Sc₇V₉O₂₄ (space group P1); r2SCAN+U; V/N: 11.1 Å³/atom
CuV₆O₁₅ (space group Cm); r2SCAN+U; calculated band gap E_g: 0.00 eV
Fe₆Zn (space group R3̄m), (0001) slab; DFT-r2SCAN; work function φ: 4.30 eV
Hf₃TlC₂ (space group P6₃/mmc); DFT-r2SCAN; enthalpy of formation: -0.88 eV atom⁻¹
K2LiAlH6 (space group R-3m); DFT-r2SCAN; energy required to liberate one H₂ molecule: 1.05 eV per molecule; mass loss as H₂ in the first decomposition step: 3.13 %
ScPd₂Si₂ (space group I4/mmm), (1 0 2) slab; DFT-r2SCAN; surface energy per unit area: 1.47 J/m2
MgCd2Se3 (space group Imm2); DFT-r2SCAN; shear elastic modulus: 16 GPa; E: 43 GPa
Sn5W8O22 (space group P63/m); G₀W₀@r2SCAN; calculated difference between the direct and fundamental G0W0 band gaps without excitonic effects: 0.06 eV